Simulation summary

formula	system	theory	remark	result
W in place of one Si atom 4.5 Å below the Si-terminated CoSi2(111) surface	-	RPBE on rescaled rev-vdW-DF2 geometries	the same calculation in rev-vdW-DF2 missed its lab check on pure metals; the thin clean slab is slightly more stable with its upper planes slid	substitution energy (W taken from solid W, Si returned to solid Si) 0.82 eV; segregation energy (from the like site 6.1 Å deep, negative if this site is favored) 0.02 eV
Al_Si in NiSi(010) (Ni/Si-terminated, site depth 5.0 Å)	b < a < c setting	r²SCAN+rVV10 on rescaled rev-vdW-DF2 geometries	the same calculation in rev-vdW-DF2 missed its lab check on pure metals	substitution energy (Al taken from solid Al, Si returned to solid Si) 0.00 eV
substitutional Sb impurity at a lattice site 0.7 Å beneath the (10-10) surface of Ru	off-site relaxation of Sb	r²SCAN+rVV10 on rescaled rev-vdW-DF2 geometries	the same calculation in rev-vdW-DF2 missed its lab check on pure metals	substitution energy (Sb taken from gaseous SbH3 minus 3/2 H2, Ru returned to solid Ru) -3.12 eV; segregation energy (from the like site 4.6 Å deep, negative if this site is favored) -2.68 eV
O in place of one Al atom in the top plane of the Al/Rh-terminated RhAl(110) surface	O relaxes off the site	BEEF-vdW on rescaled rev-vdW-DF2 geometries	the same calculation in rev-vdW-DF2 missed its lab check on pure metals; metastable, as the impurity lies lower away from the site	substitution energy (O taken from gaseous H2O minus H2, Al returned to solid Al) 2.77 eV; segregation energy (from the like site 4.3 Å deep, negative if this site is favored) -2.46 eV